Within LDA, monoclinic Hf0.5Zr0.5O2 of space group P21/c doped with Al (6.25% of cation sites) and Si (3.12% of cation sites), compensated by vacancies on 1.56% of O sites (0 GPa, Zr15Hf14Al2SiO63 quasirandom supercell, single configuration) (remark: not checked against measurements) is found to have a one third of the trace of the optical dielectric tensor of 4.95.

aluminum-doped monoclinic Hf0.5Zr0.5O2, S.G. P21/c, 6.25% cation-site doping, O-site vacancies 1.56% compensating and 3.12% uncompensated (0 GPa, Hf15Zr15Al2O61 quasirandom supercell, single configuration) was studied in HSE06 on r2SCAN+rVV10 geometries (remark: not checked against measurements), where its energy relative to the polar orthorhombic Pca2_1 phase equals -34.5 meV per formula unit.